Calculated properties

Formula	Space group	Method	Average Hg-site bond length (12 nearest neighbors) [angstrom]
monoclinic Cu₃HgZn	C2/c	r²SCAN	2.716